First-principles data

According to HSE06+D3(BJ), Pt2ZrSSe5 (P3m1, no. 156) (in the VPt2SSe5 lattice) has a density of states within about 0.2 eV of the Fermi energy of 0.100 states/eV per atom.
At the DFT-LDA level, AlInSi2O6 (P312) (remark: doubtful: the gap is so narrow that the bands may be inverted) shows a hole effective mass (harmonic mean over directions) of 5.390 m_0.
Measurements on Pd3La (Pm-3m) find a band gap of 0 eV (a metal, no gap). According to DFT-LDA, Pd3La (P6_3/mmc, no. 194) has a calculated energy gap of 0.00 eV.
According to SevenNet-0 (machine-learned potential), Sn2CaKO6 (Cmmm, no. 65) has a lowest Γ-point phonon frequency excluding acoustic modes (imaginary reported as negative) of -106.7 cm^-1.
At the DFT-LDA level, LiKRbP (P2_1/m, no. 11) (remark: doubtful: it includes the strain energy of another functional's geometry) shows a ΔH_f of -0.46 eV per atom.
At the r2SCAN meta-GGA level, Sn6AgPd (R-3, no. 148) shows an atomic volume of 25.0 Å³ per atom.
At the r2SCAN meta-GGA level, AgCo3Fe (Cmcm, no. 63) (in the FePd3Ag lattice) shows a calculated energy gap of 0.00 eV.
At the optB88-vdW level, MoW2ZrSe3S5 (Pm, no. 6) (uniaxial strain ε = -0.5% along [100]) shows a density of states within about 0.4 eV of the Fermi energy of 0.300 states/eV per atom.
At the r2SCAN meta-GGA level, Ga8P4As3Sb (P3m1, no. 156) (uniaxial strain ε = +2% along [11-20]) shows an E(ε) − E(0) of 3.047 meV per atom and a stress along the uniaxial loading direction (positive for tension) of 2.291 GPa.
According to DFT (PBEsol), CuAsN2 (C2) has an atomic volume of 11.5 Å³ per atom.
According to DFT-LDA, ZnHg2S3 (P-3m1, no. 164) has a calculated energy gap of 0.00 eV.
At the BEEF-vdW level, BiAu6Sc (P4/mmm, no. 123) shows a calculated energy gap of 0.00 eV.